Computed values

At the r2SCAN+rVV10 level, the (121) surface of La2ReO5 (I4/m) shows an ionization energy of 4.79 eV. According to r2SCAN+rVV10, LiBaAgSnS4 (100) (#82) has an ionization energy of 5.90 eV.